First-principles data

Crystal	System	Theory	Remark	Harmonic wavenumber [cm-1]	Harmonic wavenumber with D in place of H [cm-1]
hydroxylated (101) face of α-cristobalite SiO2 with 4.9 OH nm⁻² present as single silanols	band of the rock of CH3 bonded to Si (mixed with the antisymmetric Si-C stretch of CH3 bonded to Si; the 3rd highest in wavenumber of 3 such; one mode per cell) at the reacting site after the step O-H* + SiMe3(OEt) → O-SiMe2(OEt)* + CH4, computational cell 1.6 nm² in area	r²SCAN+rVV10	such values missed their lab check in r2SCAN+rVV10; the product may have lower forms	691	550